{"compound": "indium gallium telluride (In3GaTe4)", "space_group": "Pm", "method": "PET-MAD-S 1.6+D3(BJ) (machine-learned potential)", "formation energy from the elements [eV atom⁻¹]": -0.45}
{"compound": "Sn2HfTiO6", "space_group": "Amm2", "system": "+2.4% uniaxial strain along [001]", "method": "DFT-PBEsol", "direction-averaged hole mass mh (harmonic mean) [m₀]": 0.498, "E_strained − E_unstrained [meV per atom]": 2.406, "uniaxial stress σ (positive in tension) [GPa]": 2.632}